| formula | symmetry | system | functional | remark | result |
|---|---|---|---|---|---|
| bare Si(100), with buckled dimers (p(2×2)) | - | etch step ClF3(g) → ClF (near the surface, with no covalent bond to it) + 2 F (each on 1 Si) (ClF3 breaking its Cl-F bond), 1.18 nm² cell | r2SCAN+rVV10 | not checked against measurements | reaction energy from separated reactants to product -8.16 eV |
| tetragonal Ru<sub>2</sub>Al<sub>3</sub> | I4/mmm, #139 | 0.2 at% Al above stoichiometry | PBEsol + transition-state theory with r2SCAN vibrations | the same calculation in r2SCAN missed its lab check on diffusion in compounds; uses lower magnetic states in which it wasn't relaxed; a lower path may exist | activation energy for net-transport (non-tracer) diffusion of Ru along the c axis at 300 °C 3.66 eV; base-10 logarithm of the net-transport diffusion coefficient of ruthenium along [001], as distinct from its tracer value, in cm²/s at 100 °C -52.6; base-10 logarithm of the net-transport diffusion coefficient of ruthenium along [001], as distinct from its tracer value, in cm²/s at 300 °C -35.3; base-10 logarithm of the net-transport diffusion coefficient of ruthenium along [001], as distinct from its tracer value, in cm²/s at 400 °C -30.5 |